compound; space group; system; functional; remark; isotropic ¹⁷O hyperfine coupling a [MHz]; axial ¹⁷O hyperfine coupling b (A∥ = a + 2b) [MHz]; quadrupole coupling eQVzz/h of ¹⁷O [MHz]; net spin on the atom (in its Voronoi cell) [electrons]
alpha-quartz SiO2; P3221; interstitial N, charge -2, spin 1/2, about C1 symmetry, nucleus: O with 2 Si at 1.59 to 1.62 Å, 3.1 Å from the atom with the most spin; DD-PBE0 on HSE06 geometries; this charge is never the stable one; -3.00; -0.75; -5.65; 0.005